{"formula": "H-covered Ge(001)-2×1, with its top layer of Si", "case": "reaction H* + H* → H2(g) (recombinative desorption) at the two atoms of one dimer (Si-H and Si-H), 2.56 nm² cell", "xc": "transition-state theory on HSE06-D3(BJ)//r²SCAN+rVV10 with a ωB97M-V cluster correction", "remark": "r2SCAN+rVV10 missed its lab check on barriers", "log10 k (k in s⁻¹) at 300 °C": -10.9, "log10 k (k in s⁻¹) at 400 °C": -7.3, "log10 k (k in s⁻¹) at 500 °C": -4.6}
{"formula": "hydroxylated α-cristobalite SiO₂(101) with 4.9 single silanols per nm²", "case": "reaction O-Si(nPr)(OMe)2* + H2O → O-Si(OH)(OMe)2* + C3H8 (co-reactant's ligand exchange; following O-H* + Si(nPr)(OMe)3 → O-Si(nPr)(OMe)2* + MeOH; the grafted Si is bonded to one O of the surface), 1.63 nm² cell", "xc": "transition-state theory on HSE06-D3(BJ)//r²SCAN+rVV10", "remark": "r2SCAN+rVV10 missed its lab check on barriers; a higher saddle may lie on the way", "log k (base 10, s⁻¹) referenced to the adsorbed state, T = 300 °C": -7.9, "log k (base 10, s⁻¹) referenced to the adsorbed state, T = 400 °C": -4.9}
{"formula": "clean GaN(11-20)", "case": "reaction Zn (adatom) + Ga (top layer) → Zn (top layer) + Ga (adatom) (an adatom's exchange into the top layer), 1.14 nm² cell", "xc": "transition-state theory on r²SCAN+rVV10", "remark": "not checked against measurements", "log10 k (k in s⁻¹) at 700 °C": 3.6, "log10 k (k in s⁻¹) at 900 °C": 5.2, "log10 k (k in s⁻¹) at 1100 °C": 6.4}
{"formula": "F-terminated Si(100)-(2×1), one F per dimer atom", "case": "etch step (*Si)SiF3 + *Si-F → *Si + *Si + SiF4(g) (SiF4 leaving, with a neighbour's F; once the site has reacted with 2 F2), 1.18 nm² cell", "xc": "transition-state theory on rev-vdW-DF2//r²SCAN+rVV10", "remark": "r2SCAN+rVV10 missed its lab check on barriers", "log10 k for crossing the barrier at 25 °C (k in s⁻¹)": -8.8, "log10 k for crossing the barrier at 250 °C (k in s⁻¹)": 0.8, "log10 k for crossing the barrier at 600 °C (k in s⁻¹)": 5.9}
{"formula": "otherwise H-terminated Ge(001)-(2×1)", "case": "reaction H2S(g) → SH* + H* (dissociative adsorption) at the two atoms of one dimer (bare Ge and bare Ge), 2.56 nm² cell", "xc": "transition-state theory on HSE06-D3(BJ)//r²SCAN+rVV10", "remark": "r2SCAN+rVV10 missed its lab check on barriers", "log k (base 10, s⁻¹) referenced to the adsorbed state, T = 300 °C": 10.3, "log k (base 10, s⁻¹) referenced to the adsorbed state, T = 400 °C": 10.5, "log k (base 10, s⁻¹) referenced to the adsorbed state, T = 500 °C": 10.7}
{"formula": "H-covered Si0.75Ge0.25(001)-2×1, strained to the lattice of Si (−1.0%)", "case": "reaction H* + H* → H2(g) (recombinative desorption) at neighbouring atoms of two dimers in one row (Ge-H and Ge-H), 2.36 nm² cell", "xc": "transition-state theory on rev-vdW-DF2//r²SCAN+rVV10", "remark": "r2SCAN+rVV10 missed its lab check on barriers; one random arrangement of the alloy", "log10 k (k in s⁻¹) at 400 °C": 4.5, "log10 k (k in s⁻¹) at 600 °C": 6.8, "log10 k (k in s⁻¹) at 800 °C": 8.3, "log10 k (k in s⁻¹) at 1000 °C": 9.3}
{"formula": "β-Si₃N₄ (0001) surface with NH₂ and NH densities of 6.0 and 6.0 nm⁻², respectively", "case": "reaction Hf-N-H* + Si2Cl6 → Hf-N-Si(SiCl3)Cl2* + HCl (next cycle's ligand exchange; following N-H* + HfCl4 → N-HfCl3* + HCl and then N-HfCl3* + NH3 → N-HfCl2(NH2)* + HCl and then N-HfCl2(NH2)* + NH3 → N-HfCl(NH2)2* + HCl and then N-HfCl(NH2)2* + NH3 → N-Hf(NH2)3* + HCl; the grafted Hf is bonded to one N and two NH2 of the surface; SiCl3 = trichlorosilyl), 1.50 nm² cell", "xc": "transition-state theory on r²SCAN+rVV10", "remark": "this method missed its lab check on barriers; a higher saddle may lie on the way; a lower path may exist; the products lie above the transition state", "log k (base 10, s⁻¹) referenced to the adsorbed state, T = 100 °C": 5.9, "log k (base 10, s⁻¹) referenced to the adsorbed state, T = 200 °C": 7.3, "log k (base 10, s⁻¹) referenced to the adsorbed state, T = 300 °C": 8.2, "log k (base 10, s⁻¹) referenced to the adsorbed state, T = 400 °C": 8.9}
{"formula": "unpassivated Mo(110) surface", "case": "reaction F* + SiMe3* → SiMe3F (ligand's removal by a reducing agent's fragment; following SiMe3F → SiMe3* + F*; the grafted Si is bonded to three Mo of the surface), 1.12 nm² cell", "xc": "transition-state theory on r²SCAN+rVV10", "remark": "not checked against measurements", "log10 k (k in s⁻¹) at 100 °C": -6.0, "log10 k (k in s⁻¹) at 200 °C": -2.1, "log10 k (k in s⁻¹) at 300 °C": 0.4, "log10 k (k in s⁻¹) at 400 °C": 2.2}
{"formula": "hydroxyl-covered α-Al₂O₃(0001) surface bearing 15.3 bridging OH groups nm⁻²", "case": "reaction O-H* + AlH3(NEtMe2) → O-AlH2(NEtMe2)* + H2 (first ligand exchange), 1.37 nm² cell", "xc": "transition-state theory on HSE06-D3(BJ)//r²SCAN+rVV10", "remark": "r2SCAN+rVV10 missed its lab check on barriers", "log k (base 10, s⁻¹) referenced to the adsorbed state, T = 100 °C": 4.1, "log k (base 10, s⁻¹) referenced to the adsorbed state, T = 200 °C": 5.9, "log k (base 10, s⁻¹) referenced to the adsorbed state, T = 300 °C": 7.1, "log k (base 10, s⁻¹) referenced to the adsorbed state, T = 400 °C": 7.9}
{"formula": "a-HfO₂ with 6.7 F/nm²", "case": "ligand transfer F* + AlCl(CH3)2 → CH3* + AlFCl(CH3), which hands CH3 to a top Hf atom (originally bonded to 5 F and 1 O), 1.19 nm² cell", "xc": "transition-state theory on HSE06-D3(BJ)//r²SCAN+rVV10", "remark": "r2SCAN+rVV10 missed its lab check on barriers; one patch of a glass that a learned potential made; the barrier may be largely the molecule's release from another site; the products lie above the transition state; the surface is metastable, as it has a lower form", "common logarithm of the elementary-step rate constant in s⁻¹ at 150 °C, referenced to the adsorbed state": 0.1, "common logarithm of the elementary-step rate constant in s⁻¹ at 250 °C, referenced to the adsorbed state": 2.4, "common logarithm of the elementary-step rate constant in s⁻¹ at 350 °C, referenced to the adsorbed state": 3.9}
{"formula": "4H-SiC(0001), with one OH on each top Si atom", "case": "reaction O-H* + MoO2Cl2 → O-MoO2Cl* + HCl (first ligand exchange), 0.98 nm² cell", "xc": "transition-state theory on r²SCAN+rVV10", "remark": "this method missed its lab check on barriers; a higher saddle may lie on the way; on the hexagonally stacked one of this polytype's two terraces", "log k (base 10, s⁻¹) referenced to the adsorbed state, T = 300 °C": 5.3, "log k (base 10, s⁻¹) referenced to the adsorbed state, T = 400 °C": 6.0}
{"formula": "unpassivated Ir(111) surface", "case": "reaction BCl3 → BCl2* + Cl* (dissociative adsorption), 1.02 nm² cell", "xc": "transition-state theory on r²SCAN+rVV10", "remark": "this method missed its lab check on barriers", "log k (base 10, s⁻¹) referenced to the adsorbed state, T = 100 °C": 11.9}
{"formula": "pristine (110) facet of InP", "case": "reaction AsH3(g) → AsH2* + H* (dissociative adsorption; AsH2 goes to the In atom and H to the P atom) at two top atoms that surface each other across a trough (bare In and bare P), 1.47 nm² cell", "xc": "transition-state theory on HSE06-D3(BJ)//r²SCAN+rVV10", "remark": "r2SCAN+rVV10 missed its lab check on barriers", "decadic logarithm of the unimolecular rate constant (s⁻¹) for reaction of the adsorbed complex at 400 °C": 10.4, "decadic logarithm of the unimolecular rate constant (s⁻¹) for reaction of the adsorbed complex at 550 °C": 10.7, "decadic logarithm of the unimolecular rate constant (s⁻¹) for reaction of the adsorbed complex at 700 °C": 11.0}